Calculated properties

We ran LAK on PdLuGe (space group Imm2, #44) (r2SCAN structure, axes a < c < b) and found that its mean Fermi velocity v$_F$ is 5.25 ×10⁵ m/s.
When NiTa$_2$Se$_7$ (space group C2/m, #12) (r2SCAN structure, axes b < a < c) is calculated with r2SCAN + SOC (remark: without dispersion, so weakly bound layers or chains may lie too far apart; its Fermi surface is small, so slight doping could change this greatly), the mean Fermi velocity v$_F$ is 2.36 ×10⁵ m/s.
We ran PBEsol on PtMg$_3$ (space group P6$_3$cm, #185) (r2SCAN structure) and found that its mean Fermi velocity v$_F$ is 6.63 ×10⁵ m/s.